Simulation summary

Q: What does RPBE ΔSCF on r2SCAN+rVV10 geometries give for an O atom (in Cl2MoO; bonded to Mo, and to Rh of the surface) of reacted MoOCl4 (split into Cl2MoO (on Rh) and 2 × Cl (on Rh)) on bare Rh(111) (coverage 1.01 per nm²) (remark: its lab check passed, but had no case like this; other products may be lower)?
A: The O 1s core-level binding energy (CLBE, Fermi-level reference, aligned to one measured peak) is 530.28 eV.

Task: estimate the RPBE//rev-vdW-DF2 result for homoatomic Ir adatoms on the iridium (100) surface (lateral cell area: 1.19 nm²) (remark: not checked against measurements; lies above a mixture of thinner and denser layers in rev-vdW-DF2).
Answer: mean energy of formation per adsorbate from Ir(s) at 2.5 per nm² 0.33 eV, mean energy of formation per adsorbate from Ir(s) at 5.0 per nm² 0.25 eV, mean energy of formation per adsorbate from Ir(s) at 7.6 per nm² 0.17 eV and mean energy of formation per adsorbate from Ir(s) at 10.1 per nm² 0.09 eV

Q: What does HSE06 hybrid DFT give for iridium replacing gallium in zinc blende GaP (remark: spin-orbit coupling matters here, and is left out; less sure for a partly filled d or f shell; a charge may not be stable)?
A: The charge-state transition level (2+/1+) referenced to the VBM is 0.08 eV and the charge-state transition level (2+/1+) under the CBM is 2.18 eV.

Q: What does r2SCAN+rVV10 give for the band of the Hf-O stretch of OH bonded to Hf (one mode per cell) at the reacting site before the step Hf-O-H* + Ti(OMe)4 → Hf-O-Ti(OMe)3* + MeOH (earlier: HfCl4 binds at O-H and loses Cl as HCl, then H2O replaces the grafted group's Cl with OH, releasing HCl (three times)) on α-cristobalite SiO2(101) with 4.9 single silanols per nm² (1.6 nm² cell) (remark: such values missed their lab check in r2SCAN+rVV10; less sure, as it couples to atoms that were held)?
A: The harmonic normal-mode frequency is 702 1/cm and the harmonic wavenumber ν̃ of the deuterated analogue (D instead of H) is 678 1/cm.